Simulation summary

Crystal; Case; Method; Remark; Nearest-neighbour P–Cu distance, charge state +1 [angstrom]; Δr(P) from the lattice site, q = +1 [angstrom]; Nearest-neighbour P–Cu distance, charge state 0 [angstrom]; Δr(P) from the lattice site, q = 0 [angstrom]; Nearest-neighbour P–Cu distance, charge state -1 [angstrom]; Δr(P) from the lattice site, q = -1 [angstrom]
cuprite (dicopper oxide); substitutional P on the O site (P_{O}); DD-RSH-CAM; this charge state isn't settled; 2.11; 0.21; 2.13; 0.42; 2.14; 0.27